Calculated properties

compound & space group & system & theory & mass-weighted displacement ΔQ between the charge states (+1/0) [amu^½ Å] & largest displacement of an atom between the charge states (+1/0) [Å] \\
\hline
monoclinic HfO2 & P21/c & vacancy of O next to a vacancy of O, on the O site with 4 Hf neighbours at a mean 2.20 Å and the O site with 3 Hf neighbours at a mean 2.08 Å, net spin 1 μB at charge +1 and 0 μB at charge 0 & DFT-r2SCAN & 2.90 & 0.14 \\